{"compound": "SrAgAs", "space_group": "P63/mmc", "method": "r2SCAN", "mass density [g/cm^3]": 6.01, "E_hull (compound itself excluded from the hull) [meV/atom]": -62, "cohesive energy (E_coh) [eV/atom]": 3.43}
{"compound": "KTlPb", "space_group": "Imma", "method": "r2SCAN+rVV10", "mass density [g/cm^3]": 7.47, "E_hull (compound itself excluded from the hull) [meV/atom]": 58, "cohesive energy (E_coh) [eV/atom]": 2.30, "total DOS at the Fermi energy [per eV per atom]": 0.46}
{"compound": "RbBe2F5", "space_group": "P321", "method": "r2SCAN", "mass density [g/cm^3]": 2.84}
{"compound": "Li7SrAg", "space_group": "P4/mmm", "method": "r2SCAN", "mass density [g/cm^3]": 1.94, "E_hull (compound itself excluded from the hull) [meV/atom]": 29, "cohesive energy (E_coh) [eV/atom]": 1.78, "total DOS at the Fermi energy [per eV per atom]": 0.48}
{"compound": "Sn(NH3)Br2", "space_group": "Cm", "method": "r2SCAN+rVV10", "mass density [g/cm^3]": 3.77, "E_hull (compound itself excluded from the hull) [meV/atom]": 11, "cohesive energy (E_coh) [eV/atom]": 3.23}
{"compound": "SrZn2", "space_group": "Imma", "method": "r2SCAN", "mass density [g/cm^3]": 5.16, "E_hull (compound itself excluded from the hull) [meV/atom]": -19, "total DOS at the Fermi energy [per eV per atom]": 0.54}
{"compound": "InRhO3", "space_group": "Pnma", "method": "r2SCAN", "mass density [g/cm^3]": 8.00, "E_hull (compound itself excluded from the hull) [meV/atom]": 47, "cohesive energy (E_coh) [eV/atom]": 4.60}
{"compound": "Na3Tb(BO3)2", "space_group": "P212121", "method": "r2SCAN", "mass density [g/cm^3]": 3.88, "E_hull (compound itself excluded from the hull) [meV/atom]": 8}
{"compound": "rutile-type zirconia", "method": "PBEsol", "mass density [g/cm^3]": 5.37, "experiment": "ZrO2 (baddeleyite, P21/c): density 5.82 g/cm³ (mineral)"}
{"compound": "CsBS2", "space_group": "I4/mcm", "method": "r2SCAN+rVV10", "mass density [g/cm^3]": 2.70, "E_hull (compound itself excluded from the hull) [meV/atom]": 64, "cohesive energy (E_coh) [eV/atom]": 4.28}
{"compound": "BiCuTe2", "space_group": "P3m1", "method": "r2SCAN", "mass density [g/cm^3]": 7.39, "E_hull (compound itself excluded from the hull) [meV/atom]": 39, "cohesive energy (E_coh) [eV/atom]": 2.84}
{"compound": "NbMoSi4", "space_group": "P4/mmm", "method": "r2SCAN", "mass density [g/cm^3]": 5.97, "E_hull (compound itself excluded from the hull) [meV/atom]": 62, "cohesive energy (E_coh) [eV/atom]": 5.56, "total DOS at the Fermi energy [per eV per atom]": 0.21}
{"compound": "LaAlGe (lanthanum aluminum germanide)", "space_group": "I41md", "method": "PBE", "mass density [g/cm^3]": 5.58, "E_hull (compound itself excluded from the hull) [meV/atom]": -63, "cohesive energy (E_coh) [eV/atom]": 4.51, "total DOS at the Fermi energy [per eV per atom]": 0.16}
{"compound": "Cs2LiPS4", "space_group": "C2/c", "method": "r2SCAN", "mass density [g/cm^3]": 2.89, "E_hull (compound itself excluded from the hull) [meV/atom]": -39, "cohesive energy (E_coh) [eV/atom]": 3.48}
{"compound": "RbSrLaTi3O9", "space_group": "Cm", "method": "r2SCAN", "mass density [g/cm^3]": 5.45, "cohesive energy (E_coh) [eV/atom]": 6.42}
{"compound": "CsGaH4", "space_group": "Imm2", "method": "r2SCAN", "mass density [g/cm^3]": 2.76, "E_hull (compound itself excluded from the hull) [meV/atom]": 27, "cohesive energy (E_coh) [eV/atom]": 2.40}